Relaxed structures from a DFT study of a Ge dangling bond (backed by two O and one Ge) near the interface of GeO2 on Ge(001) (model 2)

They can include metastable forms and reference structures, such as a clean host or a free molecule. Learned potentials proposed many of the starting structures, and made any amorphous part.

A reaction's end (Ge124H6NO64, net moment 1 μB), relaxed in r2SCAN:
195
Lattice="11.3532 0 0 0 11.3532 0 -0.3471 0.6245 28.2975" pbc="T T T"
O 11.117 2.546 0.046
Ge 4.58 4.345 0.082
O 6.188 8.191 0.063
O 0.658 8.401 0.146
Ge 7.636 1.69 0.188
O 3.969 9.785 0.299
O 9.871 10.192 0.848
O 9.548 4.539 1.003
Ge 5.211 8.977 1.309
Ge 2.921 5.707 1.434
Ge 5.858 2.855 1.539
Ge 11.074 9.039 1.523
Ge 8.401 5.742 1.645
Ge 8.719 11.358 1.617
Ge 2.248 0.779 1.737
Ge 0.384 2.463 1.722
Ge 1.375 4.424 2.841
Ge 4.139 7.304 2.837
Ge 9.816 7.341 2.84
Ge 6.915 10.164 2.793
Ge 4.194 1.663 2.944
Ge 1.299 10.244 2.988
Ge 9.934 1.526 3.103
Ge 6.974 4.403 3.071
Ge 11.261 5.876 4.226
Ge 5.581 0.193 4.324
Ge 2.727 8.715 4.287
Ge 8.323 8.704 4.256
Ge 8.466 3.01 4.405
Ge 2.803 3.119 4.367
Ge 5.552 5.927 4.353
Ge 11.271 0.147 4.553
Ge 9.896 4.471 5.75
Ge 1.297 7.29 5.711
Ge 4.17 10.117 5.74
Ge 1.392 1.65 5.796
Ge 6.992 1.606 5.776
Ge 4.154 4.521 5.811
Ge 7.007 7.302 5.768
Ge 9.746 10.074 5.785
Ge 2.774 0.196 7.178
Ge 8.388 0.18 7.202
Ge -0.057 3.054 7.188
Ge 5.581 3.057 7.176
Ge 2.706 5.911 7.194
Ge 8.44 5.866 7.153
Ge 5.575 8.713 7.176
Ge 11.205 8.666 7.159
Ge 1.293 10.133 8.543
Ge 4.167 1.631 8.608
Ge 9.844 1.617 8.584
Ge 1.326 4.466 8.639
Ge 7.009 4.469 8.588
Ge 4.155 7.306 8.604
Ge 9.833 7.255 8.623
Ge 6.98 10.132 8.627
Ge 5.576 0.226 10.021
Ge 2.745 3.037 10.049
Ge 8.42 3.043 9.987
Ge 5.568 5.861 10.021
Ge 2.707 8.731 9.963
Ge 8.392 8.674 10.016
Ge -0.098 11.543 10.008
Ge -0.107 5.853 10.057
Ge 6.987 1.673 11.427
Ge 1.34 7.306 11.414
Ge 4.122 10.147 11.374
Ge 9.833 10.091 11.409
Ge 1.313 1.612 11.466
Ge 9.81 4.425 11.461
Ge 4.17 4.454 11.489
Ge 6.965 7.282 11.471
Ge 8.359 11.512 12.739
Ge -0.094 8.673 12.837
Ge 5.471 8.714 12.81
Ge 2.772 11.541 12.847
Ge -0.125 3.02 12.892
Ge 5.589 3.049 12.936
Ge 8.386 5.838 12.882
Ge 2.75 5.917 12.857
Ge 9.757 1.5 14.188
Ge 1.387 10.061 14.222
Ge 6.897 10.166 14.152
Ge 4.188 1.557 14.329
Ge 1.312 4.525 14.251
Ge 9.883 7.216 14.269
Ge 6.982 4.491 14.419
Ge 4.116 7.339 14.36
Ge 8.229 8.592 15.4
Ge -0.028 11.515 15.506
Ge 8.384 2.911 15.631
Ge 2.777 3.109 15.555
Ge -0.115 5.837 15.802
Ge 5.85 6.303 15.799
Ge 2.672 8.696 15.822
Ge 5.533 11.397 15.795
O 7.085 7.506 16.215
H 3.621 3.956 16.52
Ge 1.193 1.797 16.787
O 8.797 9.521 16.798
Ge 10.093 3.991 16.961
Ge 6.956 1.587 17.079
Ge 10.414 10.08 17.237
Ge 1.059 7.447 17.287
Ge 4.045 10.066 17.333
O 5.252 6.155 17.485
O 0.008 2.895 17.572
O -0.063 8.694 17.899
O 5.96 2.683 18.116
Ge 2.577 0.533 18.34
O 9.203 4.274 18.481
O 4.529 8.854 18.592
O 9.947 11.158 18.573
Ge 8.265 11.65 18.698
O 1.714 6.649 18.755
Ge 5.275 7.289 18.829
O 7.223 10.291 19.03
O 3.32 1.983 19.131
Ge 4.971 2.336 19.516
O 1.523 11.039 19.483
O 6.774 7.648 19.703
O 4.384 6.309 20.003
Ge 9.884 4.322 20.074
O 5.596 0.845 20.206
O 10.812 5.779 20.273
Ge 1.217 5.917 20.262
N 8.543 1.272 20.398
Ge 7.252 9.185 20.369
H 9.54 1.527 20.454
H 8.016 2.145 20.482
O 10.836 2.888 20.495
O 1.884 4.284 20.498
O 5.212 3.564 20.724
O 8.454 4.058 21.046
O 8.854 9.059 21.027
Ge 5.023 5.226 21.208
Ge 1.101 11.257 21.152
H 8.348 0.75 21.255
Ge 0.983 3.068 21.408
O 10.743 11.055 21.405
O 1.687 1.495 21.616
O 1.591 6.861 21.682
O 6.33 9.944 21.676
Ge 5.648 11.542 21.819
O 6.499 5.82 21.928
O 1.811 9.919 21.991
Ge 9.769 9.894 22.274
O 3.992 8.244 22.362
Ge 7.882 4.915 22.457
O 3.855 5.303 22.503
O 4.142 11.281 22.628
O 6.515 1.407 22.711
Ge 3.001 6.807 22.71
O 9.242 5.887 22.927
Ge 3.302 9.777 22.857
O 0.559 3.669 22.985
O 10.436 8.564 23.16
O 8.792 10.961 23.275
O 7.492 3.838 23.753
Ge 9.382 7.348 23.867
O 7.738 7.963 23.988
Ge 6.708 2.349 24.178
O 0.593 11.037 24.194
O 2.65 6.9 24.42
H 1.287 10.377 24.377
O 2.936 9.688 24.579
Ge 0.916 3.281 24.654
O 2.55 2.672 24.763
Ge 8.463 11.214 24.989
O 5.307 2.812 25.079
O 7.853 1.491 25.17
O 10.275 7.079 25.316
O 5.117 8.134 25.3
O -0.164 2.107 25.37
O 0.717 4.804 25.441
Ge 3.366 8.174 25.4
Ge 6.825 8.486 25.4
O 7.13 10.21 25.53
Ge 0.112 11.758 25.707
Ge 3.809 2.74 25.968
O 9.854 11.105 26.044
Ge 10.787 5.685 26.217
O 9.366 4.707 26.515
O 7.54 7.56 26.691
O 2.558 8.131 26.92
O 1.283 11.366 26.943
O 3.861 1.295 26.957
O 3.518 4.147 26.965
H 6.627 1.838 27.206
O 5.345 6.116 27.612
O 0.168 6.359 27.636
Ge 2.677 11.797 27.971
Ge 9.157 3.883 28.062
Ge 1.32 7.613 28.098
Ge 6.608 7.236 28.15

A reaction's end (Ge124H6NO64, net moment 1 μB), relaxed in r2SCAN:
195
Lattice="11.3532 0 0 0 11.3532 0 -0.3471 0.6245 28.2975" pbc="T T T"
O 11.12 2.557 0.04
Ge 4.582 4.363 0.093
O 6.202 8.202 0.071
Ge 7.644 1.704 0.18
O 0.679 8.431 0.155
O 3.973 9.789 0.311
O 9.874 10.205 0.851
O 9.551 4.546 1.003
Ge 5.219 8.984 1.314
Ge 2.918 5.729 1.424
Ge 5.864 2.864 1.537
Ge 11.076 9.051 1.525
Ge 8.402 5.749 1.639
Ge 8.721 11.373 1.615
Ge 2.24 0.78 1.727
Ge 0.384 2.474 1.716
Ge 1.375 4.436 2.832
Ge 4.139 7.314 2.837
Ge 9.816 7.349 2.836
Ge 6.917 10.177 2.792
Ge 4.19 1.668 2.932
Ge 1.296 10.255 2.994
Ge 9.935 1.538 3.103
Ge 6.976 4.411 3.07
Ge 11.259 5.883 4.223
Ge 5.576 0.202 4.32
Ge 2.725 8.723 4.288
Ge 8.322 8.711 4.253
Ge 8.465 3.018 4.405
Ge 2.802 3.126 4.357
Ge 5.55 5.933 4.351
Ge 11.268 0.158 4.556
Ge 9.894 4.479 5.75
Ge 1.294 7.296 5.71
Ge 4.167 10.126 5.739
Ge 6.988 1.613 5.774
Ge 1.391 1.661 5.795
Ge 4.15 4.526 5.808
Ge 7.003 7.31 5.767
Ge 9.742 10.081 5.785
Ge 2.77 0.204 7.178
Ge 8.38 0.184 7.202
Ge -0.061 3.06 7.189
Ge 5.575 3.062 7.175
Ge 2.701 5.914 7.192
Ge 8.434 5.872 7.153
Ge 5.57 8.719 7.176
Ge 11.201 8.671 7.158
Ge 1.288 10.138 8.541
Ge 4.161 1.637 8.61
Ge 9.838 1.62 8.582
Ge 1.321 4.471 8.642
Ge 7.002 4.473 8.588
Ge 4.149 7.31 8.603
Ge 9.827 7.26 8.624
Ge 6.972 10.137 8.63
Ge 5.566 0.229 10.025
Ge 8.413 3.043 9.985
Ge 5.56 5.863 10.021
Ge 2.699 8.735 9.962
Ge 8.384 8.677 10.017
Ge -0.106 11.545 10.009
Ge 2.737 3.039 10.052
Ge -0.115 5.856 10.059
Ge 6.98 1.675 11.43
Ge 1.331 7.312 11.415
Ge 4.109 10.15 11.379
Ge 9.825 10.092 11.412
Ge 1.304 1.611 11.469
Ge 9.801 4.424 11.46
Ge 4.16 4.457 11.493
Ge 6.957 7.282 11.471
Ge 8.348 11.51 12.743
Ge -0.11 8.668 12.842
Ge 5.46 8.713 12.808
Ge -0.134 3.019 12.894
Ge 5.578 3.047 12.938
Ge 8.372 5.831 12.881
Ge 2.736 5.921 12.859
Ge 2.754 11.538 12.858
Ge 9.736 1.508 14.193
Ge 1.368 10.049 14.238
Ge 6.883 10.164 14.155
Ge 4.182 1.551 14.332
Ge 1.294 4.53 14.254
Ge 9.87 7.203 14.271
Ge 6.969 4.489 14.425
Ge 4.104 7.343 14.36
Ge 8.216 8.583 15.392
Ge 2.779 3.124 15.543
Ge -0.026 11.546 15.514
Ge 8.37 2.911 15.644
Ge -0.141 5.822 15.82
Ge 5.837 6.305 15.796
Ge 2.659 8.687 15.838
Ge 5.524 11.389 15.801
O 7.075 7.505 16.22
H 3.618 3.971 16.509
Ge 1.213 1.814 16.792
O 8.819 9.506 16.788
Ge 10.075 3.972 16.996
Ge 6.941 1.58 17.081
Ge 10.434 10.029 17.199
Ge 1.061 7.41 17.305
Ge 4.038 10.056 17.348
O 5.219 6.154 17.47
O 0.003 2.877 17.583
O -0.054 8.683 17.924
O 5.876 2.681 18.046
Ge 2.582 0.538 18.345
O 9.19 4.212 18.519
O 4.48 8.83 18.604
O 9.875 11.068 18.653
O 1.692 6.611 18.774
Ge 5.248 7.272 18.83
O 7.185 10.24 18.92
Ge 8.097 11.74 18.879
O 3.307 1.957 19.189
Ge 4.97 2.338 19.505
H 10.317 10.916 19.532
O 1.444 11.115 19.465
O 6.751 7.635 19.681
O 4.372 6.283 20.001
Ge 9.883 4.198 20.112
O 5.637 0.85 20.163
O 10.813 5.67 20.292
Ge 1.208 5.861 20.282
Ge 7.224 9.192 20.31
O 10.872 2.791 20.515
O 1.911 4.242 20.513
N 8.398 1.015 20.552
H 9.373 1.241 20.727
O 5.216 3.56 20.709
H 7.865 1.844 20.789
O 8.839 9.059 20.942
O 8.484 3.962 21.122
Ge 5.039 5.216 21.209
O 10.777 10.918 21.227
Ge 1.152 11.245 21.178
Ge 1.001 3.037 21.43
O 6.336 9.932 21.647
O 1.7 1.466 21.707
O 1.6 6.831 21.681
Ge 5.753 11.57 21.795
O 6.534 5.802 21.889
O 1.887 9.895 21.954
Ge 9.698 9.914 22.211
O 4.032 8.219 22.341
Ge 7.899 4.897 22.47
O 3.884 5.299 22.515
O 4.21 11.28 22.556
O 6.448 1.494 22.737
Ge 3.018 6.801 22.702
Ge 3.39 9.778 22.819
O 9.251 5.892 22.919
O 0.587 3.68 22.994
O 10.401 8.593 23.095
O 8.831 10.991 23.276
O 7.47 3.892 23.813
Ge 9.388 7.366 23.834
O 7.74 7.969 23.977
O 0.617 11.057 24.137
Ge 6.722 2.377 24.214
H 1.315 10.397 24.303
O 2.664 6.919 24.41
O 2.987 9.711 24.537
Ge 0.946 3.297 24.662
O 2.585 2.698 24.772
Ge 8.496 11.222 24.985
O 7.884 1.498 25.17
O 5.357 2.835 25.179
O 10.302 7.104 25.275
O 5.134 8.147 25.314
O -0.123 2.11 25.375
Ge 3.381 8.2 25.38
Ge 6.843 8.496 25.395
O 0.733 4.817 25.453
O 7.162 10.219 25.527
Ge 0.148 11.755 25.671
Ge 3.825 2.758 25.996
O 9.896 11.104 26.029
Ge 10.796 5.716 26.197
O 9.376 4.739 26.509
O 7.552 7.57 26.69
O 2.553 8.174 26.892
O 1.329 11.339 26.89
O 3.87 1.312 26.987
O 3.5 4.159 26.994
H 6.633 1.833 27.207
O 5.345 6.13 27.613
O 0.162 6.403 27.618
Ge 9.165 3.902 28.048
Ge 2.677 11.79 27.965
Ge 6.614 7.246 28.144
Ge 1.33 7.642 28.078

A reaction's end (Ge124H6NO64, net moment 1 μB), relaxed in r2SCAN:
195
Lattice="11.3532 0 0 0 11.3532 0 -0.3471 0.6245 28.2975" pbc="T T T"
O 11.097 2.525 0.065
Ge 4.558 4.33 0.102
O 6.166 8.168 0.111
Ge 7.626 1.683 0.168
O 0.63 8.379 0.162
O 3.963 9.796 0.327
O 9.839 10.168 0.87
O 9.527 4.512 1.024
Ge 5.185 8.968 1.337
Ge 2.893 5.704 1.429
Ge 5.84 2.829 1.542
Ge 11.05 9.018 1.532
Ge 8.689 11.348 1.613
Ge 0.356 2.448 1.74
Ge 8.38 5.722 1.651
Ge 2.229 0.767 1.761
Ge 1.352 4.412 2.843
Ge 4.105 7.285 2.848
Ge 9.792 7.317 2.849
Ge 6.891 10.153 2.804
Ge 4.173 1.648 2.959
Ge 1.271 10.226 2.995
Ge 9.9 1.505 3.11
Ge 6.947 4.383 3.071
Ge 11.235 5.854 4.235
Ge 5.55 0.173 4.338
Ge 2.691 8.692 4.297
Ge 8.299 8.682 4.262
Ge 8.43 2.988 4.411
Ge 2.779 3.104 4.374
Ge 5.523 5.905 4.359
Ge 11.238 0.124 4.559
Ge 1.266 7.265 5.721
Ge 4.135 10.089 5.745
Ge 1.362 1.627 5.798
Ge 6.957 1.585 5.783
Ge 9.863 4.444 5.75
Ge 4.125 4.5 5.821
Ge 6.978 7.279 5.772
Ge 9.719 10.047 5.795
Ge 2.741 0.173 7.185
Ge -0.089 3.028 7.193
Ge 5.548 3.035 7.187
Ge 8.411 5.844 7.161
Ge 2.675 5.885 7.204
Ge 11.181 8.642 7.174
Ge 5.547 8.688 7.184
Ge 8.352 11.509 7.2
Ge 4.132 1.604 8.612
Ge 9.803 1.587 8.576
Ge 1.288 4.439 8.641
Ge 6.979 4.442 8.594
Ge 9.805 7.229 8.63
Ge 4.128 7.276 8.607
Ge 1.271 10.104 8.558
Ge 6.947 10.113 8.629
Ge 2.703 3.006 10.049
Ge 8.39 3.011 9.992
Ge 5.544 5.841 10.026
Ge 2.698 8.703 9.98
Ge 8.367 8.66 10.01
Ge 11.213 11.516 10
Ge 5.543 11.558 10.029
Ge 11.213 5.821 10.068
Ge 6.954 1.645 11.436
Ge 1.317 7.273 11.412
Ge 4.112 10.12 11.397
Ge 9.796 10.07 11.413
Ge 1.256 1.578 11.451
Ge 4.133 4.422 11.474
Ge 9.775 4.385 11.47
Ge 6.95 7.268 11.457
Ge -0.119 8.645 12.824
Ge 5.511 8.716 12.83
Ge 2.703 11.503 12.826
Ge 8.341 11.504 12.764
Ge 5.553 3.037 12.935
Ge 11.19 2.975 12.908
Ge 8.355 5.819 12.867
Ge 2.725 5.883 12.859
Ge 9.706 1.485 14.249
Ge 1.28 4.473 14.246
Ge 9.871 7.177 14.241
Ge 1.327 10.03 14.231
Ge 6.928 10.158 14.227
Ge 4.112 1.536 14.27
Ge 4.119 7.329 14.309
Ge 6.948 4.486 14.405
Ge 8.291 8.555 15.463
Ge 2.715 3.043 15.561
Ge -0.12 11.425 15.57
Ge 8.28 2.898 15.663
Ge 5.463 11.427 15.736
Ge -0.145 5.78 15.787
Ge 5.816 6.302 15.772
Ge 2.672 8.646 15.777
O 7.078 7.474 16.153
H 3.569 3.896 16.506
Ge 1.126 1.724 16.805
Ge 10.021 3.968 16.98
O 8.972 9.153 16.973
Ge 6.715 1.67 17.111
Ge 1.174 7.283 17.246
Ge 3.951 10.141 17.243
Ge 10.524 9.888 17.352
O -0.052 2.855 17.527
O 5.195 6.264 17.45
H 8.898 1.371 17.866
O 0.209 8.593 17.931
O 5.647 2.857 17.951
Ge 2.534 0.56 18.411
O 9.245 4.299 18.542
O 4.587 9.016 18.483
O 1.816 6.424 18.674
Ge 5.344 7.455 18.749
O 7.506 10.619 18.845
O 10.332 10.793 18.845
Ge 8.872 11.748 19.041
O 3.194 2.073 19.132
Ge 4.849 2.489 19.474
O 6.885 7.907 19.461
O 1.744 10.944 19.642
O 4.504 6.542 20.003
O 5.526 1.008 20.118
Ge 9.998 4.24 20.112
Ge 7.349 9.452 20.146
O 10.928 5.712 20.316
Ge 1.325 5.884 20.273
O 11.03 2.84 20.396
O 5.169 3.731 20.634
N 8.6 1.058 20.694
H 8.001 1.877 20.69
O 2.038 4.304 20.661
O 8.876 9.185 20.949
H 9.463 1.332 21.148
O 8.666 3.952 21.198
Ge 5.136 5.39 21.151
Ge 1.21 11.253 21.274
Ge 1.078 3.045 21.438
O 6.326 10.085 21.435
O 1.757 6.979 21.564
O 10.859 11.122 21.557
O 1.825 1.498 21.679
O 6.713 5.876 21.705
Ge 5.773 11.711 21.72
O 1.937 9.977 22.181
Ge 9.719 9.994 22.252
O 4.152 8.381 22.429
Ge 7.974 4.94 22.455
O 4.051 5.502 22.513
O 6.504 1.652 22.627
Ge 3.114 6.964 22.668
O 4.343 11.396 22.684
Ge 3.488 9.918 22.946
O 0.478 3.579 22.989
O 9.296 5.935 22.982
O 10.387 8.643 23.13
O 8.732 10.96 23.331
O 7.394 4.005 23.799
Ge 9.376 7.428 23.87
O 7.716 7.995 24.022
Ge 6.7 2.45 24.162
O 0.648 11.11 24.282
O 2.647 7.049 24.357
H 1.378 10.49 24.454
O 2.552 2.744 24.745
Ge 0.898 3.309 24.661
O 3.117 9.829 24.678
Ge 8.436 11.263 25.021
O 7.828 1.549 25.145
O 5.322 2.834 25.151
O 10.249 7.161 25.344
O 0.682 4.873 25.366
O 5.143 8.087 25.42
Ge 3.396 8.242 25.411
Ge 6.837 8.517 25.447
O -0.134 2.168 25.493
O 7.129 10.243 25.614
Ge 0.098 11.803 25.777
Ge 3.793 2.761 25.967
O 9.827 11.182 26.087
Ge 10.766 5.733 26.184
O 9.365 4.73 26.519
O 7.556 7.585 26.74
O 2.532 8.151 26.908
O 3.814 1.309 26.957
O 3.474 4.145 26.998
O 1.226 11.369 27.046
H 6.607 1.816 27.197
O 5.351 6.08 27.648
O 0.168 6.345 27.627
Ge 9.155 3.886 28.05
Ge 2.663 11.805 27.993
Ge 1.307 7.61 28.078
Ge 6.597 7.225 28.164

A reaction's end (Ge124H6NO64, net moment 1 μB), relaxed in r2SCAN:
195
Lattice="11.3532 0 0 0 11.3532 0 -0.3471 0.6245 28.2975" pbc="T T T"
O 11.115 2.554 0.05
Ge 4.579 4.353 0.087
O 6.187 8.199 0.068
Ge 7.634 1.697 0.193
O 0.657 8.409 0.151
O 3.969 9.794 0.305
O 9.869 10.2 0.853
O 9.546 4.546 1.007
Ge 5.21 8.985 1.314
Ge 2.919 5.715 1.438
Ge 5.858 2.864 1.545
Ge 11.073 9.047 1.527
Ge 8.4 5.749 1.649
Ge 8.717 11.365 1.622
Ge 2.246 0.788 1.74
Ge 0.383 2.471 1.725
Ge 1.373 4.431 2.845
Ge 4.138 7.312 2.842
Ge 9.815 7.349 2.845
Ge 6.913 10.172 2.798
Ge 4.192 1.671 2.948
Ge 1.298 10.253 2.992
Ge 9.933 1.534 3.107
Ge 6.973 4.411 3.076
Ge 11.259 5.884 4.231
Ge 5.579 0.201 4.328
Ge 2.725 8.723 4.291
Ge 8.322 8.711 4.26
Ge 8.465 3.017 4.409
Ge 2.801 3.127 4.371
Ge 5.551 5.935 4.357
Ge 11.27 0.155 4.557
Ge 1.295 7.298 5.715
Ge 4.168 10.124 5.744
Ge 6.991 1.614 5.78
Ge 1.391 1.658 5.801
Ge 4.152 4.528 5.816
Ge 9.895 4.478 5.754
Ge 7.005 7.31 5.773
Ge 9.745 10.082 5.789
Ge 2.773 0.204 7.183
Ge 8.387 0.188 7.206
Ge -0.058 3.061 7.193
Ge 5.58 3.065 7.18
Ge 2.705 5.918 7.198
Ge 8.438 5.873 7.158
Ge 5.573 8.721 7.181
Ge 11.204 8.674 7.163
Ge 1.292 10.14 8.547
Ge 4.165 1.638 8.612
Ge 9.843 1.625 8.588
Ge 1.325 4.474 8.643
Ge 7.007 4.476 8.593
Ge 4.153 7.314 8.609
Ge 9.832 7.263 8.628
Ge 6.979 10.139 8.631
Ge 5.575 0.234 10.025
Ge 8.419 3.05 9.991
Ge 5.567 5.869 10.025
Ge 2.705 8.739 9.967
Ge 8.391 8.681 10.02
Ge -0.099 11.55 10.013
Ge 2.744 3.044 10.053
Ge -0.108 5.86 10.062
Ge 6.986 1.681 11.432
Ge 1.339 7.314 11.419
Ge 9.832 10.098 11.414
Ge 4.12 10.155 11.378
Ge 1.311 1.619 11.47
Ge 9.808 4.433 11.465
Ge 4.169 4.461 11.494
Ge 6.964 7.29 11.476
Ge 8.358 11.52 12.743
Ge -0.096 8.68 12.842
Ge 5.468 8.722 12.813
Ge -0.126 3.027 12.896
Ge 5.587 3.056 12.941
Ge 8.384 5.846 12.886
Ge 2.749 5.924 12.861
Ge 2.77 11.548 12.851
Ge 9.755 1.507 14.193
Ge 1.385 10.068 14.227
Ge 6.896 10.173 14.156
Ge 4.187 1.564 14.333
Ge 1.31 4.532 14.255
Ge 9.882 7.223 14.274
Ge 6.981 4.499 14.424
Ge 4.115 7.346 14.365
Ge 8.228 8.6 15.404
Ge -0.03 11.523 15.511
Ge 8.383 2.918 15.636
Ge 2.776 3.117 15.559
Ge -0.116 5.843 15.808
Ge 5.849 6.311 15.803
Ge 2.669 8.703 15.827
Ge 5.533 11.405 15.8
O 7.085 7.513 16.219
H 3.62 3.964 16.522
Ge 1.192 1.804 16.79
O 8.795 9.531 16.801
Ge 10.092 3.996 16.966
Ge 6.955 1.595 17.084
Ge 10.412 10.088 17.242
Ge 1.056 7.454 17.292
Ge 4.043 10.074 17.336
O 5.251 6.163 17.489
O 0.008 2.9 17.577
O -0.067 8.701 17.903
O 5.957 2.69 18.119
Ge 2.577 0.54 18.344
O 9.203 4.279 18.486
O 4.529 8.863 18.595
O 9.945 11.167 18.578
Ge 8.262 11.659 18.704
O 1.712 6.658 18.761
Ge 5.274 7.297 18.833
O 7.221 10.298 19.033
O 3.319 1.989 19.137
Ge 4.969 2.343 19.521
O 1.524 11.044 19.487
O 6.773 7.655 19.708
O 4.383 6.319 20.007
Ge 9.883 4.328 20.079
O 5.596 0.853 20.21
O 10.81 5.786 20.278
Ge 1.215 5.925 20.268
N 8.538 1.279 20.406
Ge 7.251 9.194 20.372
H 9.537 1.525 20.468
H 8.023 2.16 20.488
O 10.834 2.895 20.502
O 1.882 4.292 20.504
O 5.211 3.573 20.728
O 8.853 9.068 21.03
O 8.453 4.065 21.05
Ge 5.021 5.235 21.212
Ge 1.101 11.264 21.155
H 8.331 0.761 21.261
Ge 0.982 3.075 21.413
O 10.742 11.064 21.41
O 1.687 1.502 21.619
O 1.589 6.869 21.688
O 6.329 9.952 21.68
Ge 5.647 11.55 21.823
O 6.497 5.828 21.933
O 1.81 9.926 21.997
Ge 9.768 9.903 22.278
O 3.991 8.253 22.367
Ge 7.88 4.923 22.461
O 3.854 5.312 22.508
O 4.14 11.29 22.63
O 6.514 1.414 22.717
Ge 3 6.816 22.715
O 9.24 5.896 22.932
Ge 3.3 9.785 22.862
O 0.556 3.674 22.99
O 10.435 8.572 23.164
O 8.79 10.969 23.28
O 7.491 3.845 23.758
Ge 9.38 7.358 23.871
O 7.736 7.972 23.992
Ge 6.708 2.357 24.184
O 0.591 11.047 24.198
O 2.649 6.91 24.425
H 1.281 10.383 24.38
O 2.934 9.698 24.584
Ge 0.916 3.29 24.66
O 2.551 2.684 24.767
Ge 8.463 11.223 24.994
O 5.307 2.82 25.085
O 7.853 1.499 25.175
O 10.272 7.09 25.321
O 5.116 8.145 25.305
O -0.161 2.116 25.381
O 0.714 4.815 25.443
Ge 3.365 8.184 25.405
Ge 6.824 8.495 25.406
O 7.13 10.219 25.537
Ge 0.111 11.766 25.714
Ge 3.808 2.748 25.972
O 9.854 11.113 26.049
Ge 10.785 5.695 26.221
O 9.364 4.716 26.52
O 7.538 7.568 26.695
O 2.557 8.141 26.924
O 1.283 11.37 26.948
O 3.859 1.301 26.959
O 3.517 4.154 26.972
H 6.623 1.843 27.213
O 5.343 6.125 27.616
O 0.167 6.367 27.64
Ge 2.676 11.804 27.975
Ge 9.155 3.89 28.066
Ge 1.319 7.622 28.103
Ge 6.607 7.244 28.155
